Simulation summary

| Formula | Symmetry | Functional | Remark | Result | experiment |
|---|---|---|---|---|---|
| TiCrSi | #129 | r2SCAN | With all its spins parallel, the crystal lies 179 meV per spin above this order in r2SCAN, which is far less than in the model. So its spins don't follow the model, and none of these values can be relied on | antiferromagnetic ordering temperature 1730 K; mean-field critical temperature 2760 K; paramagnetic Curie–Weiss temperature -2400 K; energy span of the magnon dispersion 631 meV; maximum magnon velocity 160 km s⁻¹; magnon velocity (minimum) 120 km s⁻¹ | - |
| orthorhombic perovskite KMnF3 | #62 | r2SCAN+U | - | antiferromagnetic ordering temperature 82 K; mean-field critical temperature 116 K; paramagnetic Curie–Weiss temperature -125 K; energy span of the magnon dispersion 12 meV; maximum magnon velocity 4.4 km s⁻¹ | Néel temperature 88 K; KMnF3 (Pm-3m): Curie-Weiss temperature -158 K |
| ZrVO4 | #13 | r2SCAN+U | - | antiferromagnetic ordering temperature 6.2 K; mean-field critical temperature 8.4 K; paramagnetic Curie–Weiss temperature -0.70 K; energy span of the magnon dispersion 6.0 meV; maximum magnon velocity 1.9 km s⁻¹; magnon velocity (minimum) 0.57 km s⁻¹ | - |
| Ba2CuTeO6 | #139 | r2SCAN+U | - | antiferromagnetic ordering temperature 53 K; mean-field critical temperature 100 K; paramagnetic Curie–Weiss temperature -82 K; energy span of the magnon dispersion 56 meV; maximum magnon velocity 31 km s⁻¹; magnon velocity (minimum) 3.1 km s⁻¹ | - |
| Sr5Cr2N6 | #15 | r2SCAN | - | antiferromagnetic ordering temperature 22 K; mean-field critical temperature 499 K; paramagnetic Curie–Weiss temperature -454 K; energy span of the magnon dispersion 80 meV; maximum magnon velocity 36 km s⁻¹; magnon velocity (minimum) 19 km s⁻¹ | - |
| SrAuTeO6 | #5 | r2SCAN | - | antiferromagnetic ordering temperature 9.2 K; mean-field critical temperature 27 K; paramagnetic Curie–Weiss temperature -27 K; energy span of the magnon dispersion 14 meV; maximum magnon velocity 12 km s⁻¹ | - |
| TaCo | #62 | r2SCAN | With all its spins parallel, the crystal lies 27 meV per spin above this order in r2SCAN, which is far less than in the model. So its spins don't follow the model, and none of these values can be relied on | antiferromagnetic ordering temperature 304 K; mean-field critical temperature 388 K; paramagnetic Curie–Weiss temperature -470 K; energy span of the magnon dispersion 339 meV; maximum magnon velocity 130 km s⁻¹ | - |
| Li6CoV(CO3)2(PO4)2 | #6 | r2SCAN+U | - | antiferromagnetic ordering temperature 3.8 K; mean-field critical temperature 15 K; paramagnetic Curie–Weiss temperature -15 K | - |
| TlRuH2Cl8 | #2 | r2SCAN+rVV10 | - | antiferromagnetic ordering temperature 17 K; mean-field critical temperature 24 K; paramagnetic Curie–Weiss temperature -23 K; energy span of the magnon dispersion 13 meV; maximum magnon velocity 7.9 km s⁻¹; magnon velocity (minimum) 5.5 km s⁻¹ | - |
| MnGe2F6 | #14 | r2SCAN+U | - | antiferromagnetic ordering temperature 2.3 K; mean-field critical temperature 2.9 K; paramagnetic Curie–Weiss temperature -1.6 K; energy span of the magnon dispersion 0.36 meV; maximum magnon velocity 0.18 km s⁻¹; magnon velocity (minimum) 0.11 km s⁻¹ | - |
| FeAt2 | #72 | r2SCAN+rVV10 | - | antiferromagnetic ordering temperature 333 K; mean-field critical temperature 1260 K; paramagnetic Curie–Weiss temperature 1130 K | - |
| Sr4RuO6 | R-3c | r2SCAN | - | antiferromagnetic ordering temperature 17 K; mean-field critical temperature 25 K; paramagnetic Curie–Weiss temperature -31 K; energy span of the magnon dispersion 6.6 meV; maximum magnon velocity 4.1 km s⁻¹; magnon velocity (minimum) 1.6 km s⁻¹ | - |